Task: estimate the rev-vdW-DF2 result for cyclo[CCHCHCHCHCH]* + O* → cyclo[CCCHCHCHCH]* + OH* on Ru(10-11) (remark: this method missed its lab check).
Answer: barrier height from the separately adsorbed reactants 1.54 eV

Q: What does rev-vdW-DF2 give for the reaction Mo((CH3)3CN)2(CH3)Cl* + H* → Mo((CH3)3CN)2Cl* + CH4* on Mo(110) (remark: this method missed its lab check; a ligand is bound by another atom than usual; further bonds break past the saddle)?
A: The barrier height from the separately adsorbed reactants is 1.10 eV.